Simulation summary

Calculations on a neutral Sb-on-Co antisite in titanium iron cobalt antimonide Ti2FeCoSb2 (space group R3m) (24-atom host supercell) with DFT (r2SCAN) yield a DOS within ~0.4 eV of EF of 0.326 states/eV per atom, a cell spin magnetic moment of 0.050 Bohr magnetons and a highest spin moment of any atom of 0.343 Bohr magnetons.
With HISS, we obtain for the (010) surface of Sc3InGaN5 (space group Imm2) (9.0 Å film) a CBM depth below vacuum of 2.2 eV.
Calculations on the (110) surface of Sc2NiIn intermetallic (space group P4/mmm) (d_slab = 11.2 Å) with MS0 yield a work function φ of 3.8 eV.
With DFT (r2SCAN), we obtain for LiZrPtGa intermetallic (space group F-43m) a length of lattice vector a of 6.310 Å.
With DFT (r2SCAN), we obtain for Mg6Zn2S3O2SeTe2 (space group Pmm2) an average Mg nearest-neighbor distance of 2.113 Å.
Calculations on BrSbSr2 (space group I41/amd) with r2SCAN+SOC yield a volume per atom of 37 Å³/atom.
Calculations on a Se-on-As substitution (site 2 of 2) in ordered InP0.5As0.25Sb0.25 (space group Cm) (site fraction 1/4) with hybrid DFT (HSE06) (remark: doubtful) yield a substitution energy of 0.2 eV.
With PBEsol+D3(BJ), we obtain for the (001) surface of indium aluminum telluride InAlTe3 (space group P21/c) (d_slab = 11.1 Å) a CBM depth below vacuum of 4.2 eV.